Computed values

With CCSD(T)//ωB97X-D3(BJ), we obtain for the gas-phase dissociative electron attachment e⁻ + tBuSH → (CH3)2CSH + CH3⁻ (parent molecule: tert-butanethiol) (remark: not checked against measurements) a thermochemical threshold at 0 K of 3.49 eV. Calculations on Al on the Mo site at the coincidence interface between tetragonal MoSi₂(110) and Ti-terminated TiN(111) (1 solute per 0.71 nm², 4:9 surface unit cell match, twist angle 0.1°, TiN strain 0.9% and 0.6%) with DFT-PBEsol (remark: not checked against measurements; an idealized interface, with no sites tried inside the TiN) yield a solute segregation energy to the energetically preferred site from a substitutional site in bulk MoSi₂ (negative if bound) of -2.29 eV. Calculations on the Fe interstitial in corundum-type gallium oxide with r2SCAN with HSE06 band edges (remark: a lower state may be missing; less sure for a partly filled d or f shell; the host's gap may be too narrow) yield a trap level E_t − E_v (2+/+) of 4.28 eV and a trap depth E_c − E_t (2+/+) of 0.35 eV. Calculations on CH₂/θ-CuAl₂(001) (Al termination, CH₃ precoverage 8.2 nm⁻²) (simulation cell of 1.46 nm² in the surface plane) with rev-vdW-DF2 (remark: the surface itself rearranges; the layer rearranges into a higher form than its reference, and a lower one may exist) yield a shortest C–Al bond length between adsorbate and surface of 1.98 angstrom and a maximum C-H bond length within the adsorbate of 1.10 angstrom. With r2SCAN+rVV10, we obtain for BH₃ on fluorinated monoclinic HfO₂(1̄11) with 18.3 F/nm² (coverage 0.76 × 10¹⁴ cm⁻², molecular state) (remark: the surface is metastable, as it has a lower form) an adsorbate net charge from Bader analysis of 0.10 e and an adsorption-induced vacuum level shift of 0.17 eV. With DFT-PBEsol, we obtain for C at the Ir(111)/TaN(0001) coincidence interface with N-terminated WC-type TaN (1 solute per 1.02 nm², 16:13 surface unit cell match, twist angle 13.9°, TaN strain 2.7% and 2.7%) (remark: the same calculation in r2SCAN missed its lab check; an idealized interface, with no sites tried inside the TaN; the fracture surfaces are metastable) a ΔW_sep per solute atom (Rice-Wang), solute on the Ir fracture surface, negative for embrittlement of -0.97 eV. Calculations on the gas-phase ligand exchange NbCl5 + Al(CH3)3 → Nb(CH3)Cl4 + Al(CH3)2Cl with ωB97X-D3(BJ) yield a relative entropy ΔS of the singlet TS in step 2 of 2 at 298 K and 1 bar (separated reactants as zero) of -185.4 J/(mol K) and a ZPE correction to the TS enthalpy relative to the isolated reactants (singlet surface, step 2 of 2) of 8.5 kJ/mol. Calculations on the reaction MoO2Cl2* → MoO2Cl* + Cl* on Mo(110) precovered with 5.3 H per nm² (1.12 nm² cell) with harmonic transition-state theory on RPBE//rev-vdW-DF2 (remark: it may split as it lands; may be too fast, as any rise to the separated fragments isn't counted) yield a log10 of the forward rate constant in s⁻¹ at 200 °C of 7.8, a log10 of the forward rate constant in s⁻¹ at 300 °C of 8.7 and a log10 of the forward rate constant in s⁻¹ at 400 °C of 9.3.